Calculated properties

crystal  space group  system  functional  remark  result
diffusion of P along the Cu(111)–β-Si₃N₄(0001) coincidence boundary  -  matched at 9:1 surface cells, rotated by 0°, Si3N4 strained by -0.3% and -0.3%  DFT-PBEsol  the same calculation in r2SCAN missed its lab check; an idealized interface  relative stability of substitutional P (energy above the lowest-energy P state there) 0.00 eV; E(P_Cu + V_Cu pair) − E(most stable P state there) 0.70 eV; P interstitial(cy) energy relative to the P ground-state configuration there 0.45 eV
Ga-Zn-O in the amorphous phase (Ga:Zn at. ratio 2:1)  -  O atom (neighbours Ga at 1.80 Å (which has 4 O), Ga at 1.91 Å (5 O), Ga at 1.96 Å (4 O); 2.47 Å from the defect) at an O vacancy holding two H (charge 0; as two H on metals; the missing O was bonded to 2 Ga and 1 Zn; nearest metals Ga at 1.7 Å, Zn at 1.8 Å, Ga at 2.1 Å, Ga at 3.0 Å and Ga at 3.3 Å)  HSE06 ΔSCF on r2SCAN geometries  not checked against measurements; a learned potential made the glass  O 1s BE shift vs. mean O BE of the defect-free film -0.18 eV
reaction SiH3N(CH3)2* → N(CH3)2* + SiH3* on Si-terminated IrSi(011) (axes b < a < c) precovered with 3.8 N(CH3)2 per nm²  -  1.57 nm² cell  harmonic transition-state theory on r2SCAN+rVV10//rev-vdW-DF2  the same calculation in rev-vdW-DF2 missed its lab check on clean surfaces' barriers; the layer rearranges into a higher form than its reference, and a lower one may exist; any barrier to entering the layer is left out; only an estimate, as no saddle converged; may be too fast, as any rise to the separated fragments isn't counted  log10 of the reactive sticking probability at 300 °C, assuming no blocking by the layer -0.8
4H-silicon carbide  P6₃mc  vacancy-Ge pair (V_{Si}–Ge_{Si}), on the hexagonal site of Si and the hexagonal site of Si, net spin 3 μB at charge -1 and 2 μB at charge -2, in a metastable form at charge -2  hybrid DFT (HSE06)  the spin is unsure; the pair isn't bound at some charges; such values missed their lab check  PL band width W(0 K) for hole capture by the -2 state 0.38 eV